DFT results

bare TiN(100) versus amorphous SiO2 with 4.1 OH per nm², initial uptake of W(CO)6 after the inhibitor butanethiol (100 Pa; a layer with a one-molecule gap in each cell wherever it stays), precursor partial pressure 10 Pa / transition-state theory on optB88-vdW//r²SCAN+rVV10 (no better than guessing on published processes) (remark: r2SCAN+rVV10 missed its lab check on sticking probabilities; first steps on ideal surfaces, not a film's selectivity; one patch of a glass that a learned potential made; the limits are for a further step that takes 1 s or no time; the slab has a lower form; this approach missed its lab check on selectivity; uptake on TiN(100) may be too high) / lower-bound log₁₀ uptake-rate ratio, TiN(100)/SiO2, at 350 °C -17.9 / upper limit of lg(R_TiN(100)/R_SiO2) at T = 350 °C -16.7